compound & case & functional & remark & result \\
\hline
vacancy-compensated Gd-doped HfO$_{2}$ (monoclinic, P21/c) with 12.5% Gd on cation sites and 3.12% vacancies on O sites & in-plane lattice fixed to the polar phase's (001) plane at -2% biaxial strain, most stable orientation of this phase, one Hf$_{28}$Gd$_{4}$O$_{62}$ special quasirandom structure & r2SCAN+rVV10 & - & volume per cation site 34.12 Å³; mean in-plane stress (positive if tensile) -9.3 GPa \\
antipolar orthorhombic (Pbca) Hf0.5Zr0.5O2 with Sc on 6.25% of the cation sites and compensating vacancies on 1.56% of the O sites & clamped to the polar phase's (001) plane at +3% biaxial strain, in its own lowest orientation, one quasi-random Hf15Zr15Sc2O63 cell & r2SCAN+rVV10 & - & volume per cation site 34.30 Å³; mean in-plane stress (positive if tensile) 10.5 GPa \\
B-doped rocksalt AlN with 2.08% of the cation sites substituted & zero pressure, one Al$_{47}$BN$_{48}$ SQS & r2SCAN+rVV10 & - & volume per cation site 16.44 Å³ \\
B-doped polar orthorhombic HfO$_{2}$ (Pca2₁) with B on 6.25% of cation sites and charge-compensating vacancies on 1.56% of O sites & σ = 0, Hf$_{30}$B$_{2}$O$_{63}$ SQS (one configuration), homogeneous P reversal through P4_2/nmc & r2SCAN+rVV10 & the tetragonal structure is distorted & volume per cation site (at the transition state) 33.37 Å³; calculated band gap (at the transition state) 4.60 eV \\
charge-compensated Mg-doped tetragonal Hf$_{0.5}$Zr$_{0.5}$O$_{2}$ (P42/nmc) with Mg on 3.12% of cation sites and vacancies on 1.56% of O sites & in-plane lattice fixed to the polar phase's (001) plane at -3% biaxial strain, most stable orientation of this phase, one Zr$_{16}$Hf$_{15}$MgO$_{63}$ special quasirandom structure & r2SCAN+rVV10 & - & volume per cation site 32.41 Å³; mean in-plane stress (positive if tensile) -9.2 GPa \\
charge-compensated Co-doped tetragonal Hf$_{0.5}$Zr$_{0.5}$O$_{2}$ (P42/nmc) with Co on 6.25% of cation sites and vacancies on 3.12% of O sites & zero pressure, one Hf$_{15}$Zr$_{15}$Co$_{2}$O$_{62}$ SQS & r2SCAN+rVV10 & - & volume per cation site 33.05 Å³; net spin moment of the cell (from a start with parallel spins) 6 μB \\
rocksalt-structured GaN with 4.17% of its cation sites taken by Mg and 4.17% by Zr & zero pressure, one Ga$_{44}$Mg$_{2}$Zr$_{2}$N$_{48}$ SQS & r2SCAN+rVV10 & - & volume per cation site 19.01 Å³ \\
wurtzite GaN with Lu on 4.17% of the cation sites & stress-free, one quasi-random Ga46Lu2N48 cell, uniform polarization reversal through the layered hexagonal structure & r2SCAN+rVV10 & - & volume per cation site (at the transition state) 22.51 Å³; c/a ratio (at the transition state) 1.411; calculated band gap (at the transition state) 1.84 eV \\